Simulation summary

Compound  Case  Theory  Remark  Initial-state ΔBE(O 1s) vs. the O mean in the defect-free film [eV]  O 1s binding energy shift in the initial-state approximation, relative to the same atom without the defect [eV]
InGaZnO$_4$ with an amorphous structure  O atom (bonded to 2 In and 2 Ga; 2.83 Å from the defect) at an O vacancy holding one H (charge +1; as H on metal; the missing O was bonded to 1 In, 1 Ga and 1 Zn; nearest metals Ga at 1.7 Å, Zn at 2.1 Å, In at 2.3 Å, Zn at 2.8 Å and Zn at 3.0 Å)  r2SCAN  not checked against measurements; a learned potential made the glass; without the cell's charged background, about 0.2 eV higher per unit of positive charge; with the core hole its sign may differ  0.01  0.11